Formula	Case	Method	Remark	Core-level C 1s binding energy (from the vacuum level of the adsorbate-free surface, calibrated to one measured line) [eV]
α-cristobalite SiO2(101) surface with 4.9 single silanol groups per nm²	C atom (in a molecule with no bond to the surface; bonded to H and 2 O) of intact adsorbed HCOOH, θ = 0.61 nm⁻²	r²SCAN ΔSCF on r²SCAN+rVV10 geometries	its lab check passed, but had no case like this; less sure, as electrons probably drifted into a level that the hole pulls down	295.54